Calculated properties

HgZn3Te4 (space group No. 31) was studied in r²SCAN, where its electron-phonon coupling strength calculated with r2SCAN at a hole concentration of 0.1 per atom equals 0.25, its ω_log (r2SCAN, 0.1 holes/atom) equals 7.6 meV, its r2SCAN superconducting transition temperature from anisotropic theory with 0.1 holes per atom equals 0.0 K and its superconducting Tc at 0.1 holes/atom (r2SCAN) equals 0.0 K. cubic magnesium phosphide (temperature: 1000, phases: crystal) was studied in r2SCAN+rVV10, where its crystal volume V at T = 1000 K from ab initio MD equals 22.33 Å³ per atom.